DFT results

optB88-vdW//rev-vdW-DF2 predicts that (CH3)2NNH2 adsorbed on Ru(0001) (remark: the same calculation in rev-vdW-DF2 missed its lab check) has a binding energy to the surface (negative if bound) of -1.81 eV and a formation energy referenced to gas-phase CH4, NH3 and H2 of 1.57 eV.
r²SCAN gives C on the O site neighboring F on the O site in monoclinic zirconium dioxide (net charge -1, at one O lattice position having 4 Zr atoms 2.15 to 2.27 Å away and another having 3 Zr atoms 2.05 to 2.16 Å away) (remark: such values missed their lab check) an O 1s binding energy shift relative to defect-free bulk in the initial-state approximation (single atom 4.0 Å from the defect centre) of -0.06 eV, an O 1s binding energy shift relative to defect-free bulk in the initial-state approximation (single atom 4.6 Å from the defect centre) of -0.26 eV and an O 1s binding energy shift relative to defect-free bulk in the initial-state approximation (single atom 4.9 Å from the defect centre) of -0.41 eV.
scalar-relativistic r2SCAN predicts that a single gas-phase pair of neutral C and Cs atoms (in the lowest electronic state located) has a highest occupied one-electron energy level at an internuclear separation of 1 Å of -4.54 eV, a highest occupied one-electron energy level at an internuclear separation of 1.1 Å of -4.38 eV, a highest occupied one-electron energy level at an internuclear separation of 1.2 Å of -4.25 eV, a highest occupied one-electron energy level at an internuclear separation of 1.3 Å of -4.10 eV, a highest occupied one-electron energy level at an internuclear separation of 1.4 Å of -3.91 eV and a highest occupied one-electron energy level at an internuclear separation of 1.5 Å of -3.71 eV.
GGA-PBEsol gives C_i migration in CuAu-I ordered In0.5Ga0.5As (an ordered alloy, path: the lowest for long-range travel within one plane, charge +2) (remark: a rival form or path lies close; not checked against measurements) a lowest eigenvalue of the saddle-point elastic dipole tensor relative to the orientation-averaged ground state (positive for lattice expansion) of -4.4 eV, a second-largest eigenvalue of the migration dipole tensor P_sad − ⟨P_gs⟩, ground state averaged over its orientations, positive sign for dilation of 3.8 eV and a max. principal value of the migration dipole tensor, transition state minus orientational average of the ground state (> 0 for expansion) of 5.4 eV.
HSE06 + Boltzmann transport with a constant mean free path predicts that hcp zinc (space group P6_3/mmc, hexagonal) (r2SCAN lattice parameters and atomic positions) (remark: not checked against measurements) has a relative resistivity change in a transverse magnetic field (orbital effect, averaged over three axes, B times mean free path of 100 T nm) of 1.5 %, a relative resistivity change in a transverse magnetic field (orbital effect, averaged over three axes, B times mean free path of 1000 T nm) of 33 %, a three-axis-averaged longitudinal orbital magnetoresistance at Bλ = 100 T·nm of 0.36 % and a three-axis-averaged longitudinal orbital magnetoresistance at Bλ = 1000 T·nm of 11 %.
one-shot HSE06 on r2SCAN+rVV10 orbitals and geometries predicts that a free-standing (112) slab of tetragonal (P42/nmc) HfO2 with 8 cation layers (indexed with a = 3.6 Å, b = 3.6 Å, c = 5.2 Å, no adsorbates) (remark: not checked against measurements; it may have no barrier to the lower form; only metastable; the k-mesh can miss a band edge) has a χ (from bulk CBM, face with higher E_vac) of 0.64 eV and an EA (bulk band edge, lower-vacuum-level surface) of 0.61 eV.
LAK + Landauer transport gives substitutional Mg on the Mo site at the (112)[1-10] symmetric tilt grain boundary of C11b MoSi2 (4.89 solute atoms/nm²) (remark: the same calculation in r2SCAN missed its lab check on pure metals' clean boundaries; may not be converged; sensitive to the cell, as the crystal has few channels) a solute-induced increase in specific grain boundary resistance of -6.9 fΩ m², an areal resistance of 9.47 fΩ m², a mean electron reflection probability of 52.4 % and a specific Landauer conductance (per unit area) of 0.05539 ×10¹⁵ S/m².
PBEsol on r2SCAN+rVV10 geometries predicts that rutile TiO2 with 1 Al for Ti and 1 F for O in 8 formula units (lowest arrangement found, (101) film clamped to the lattice of SnO2, space group P1, the ideal rutile cell's axes) (remark: this method missed its lab check; for one orientation of the dopants) has an a-axis high-frequency permittivity ε_∞ of 5.76, a relative permittivity at optical frequencies for E ∥ b of 5.73 and a high-frequency dielectric constant along c of 7.10.
r2SCAN ΔSCF on r2SCAN+rVV10 geometries gives a C atom (in CO2; bonded to 2 O, and to O of the surface) of reacted CO2 (inserted into a surface Si-O bond) on amorphous SiO2 with 4.1 OH groups/nm² (0.69 nm⁻² coverage) (remark: not checked against measurements; one small patch, and a learned potential made the glass; the surface is metastable, as it has a lower form; other products may be lower) a C 1s initial-state shift vs. C bound to 2 O in CO2(g) of 1.25 eV.
ωB97M-V/SMD//B3LYP-D4 gives the third transition state in the aqueous cleavage of the Si-Si bond of SiH(OH)-SiH2 in the ring SiH(OH)(SiH2)4 (a cluster model of amorphous silicon) by HF2⁻ (3 further explicit waters, etchant at 1 mol/L, associative path; at this point: 2 H transfers) a partial charge on the central Si from IAO population analysis of 1.28 e and an IAO partial charge of the leaving silicon atom of -0.17 e.
GGA-PBEsol predicts that a 5-atom Ta cluster on monolayer WS2 (unreacted with the surface) (remark: the same calculation in r2SCAN+rVV10 missed its lab check; the flat form isn't level) has an energy of the heaped or upright form less the flat-lying form of -2.05 eV.
scalar-relativistic CCSD(T) gives a system of two uncharged Ne atoms in free space (lowest state identified, atoms colliding head-on, vs. initial relative kinetic energy) (remark: the same calculation in r2SCAN missed its lab check on noble gases' repulsion below 80 eV) a closest-approach distance at 1000 eV of 0.308 angstrom and a closest-approach distance at 3000 eV of 0.1763 angstrom.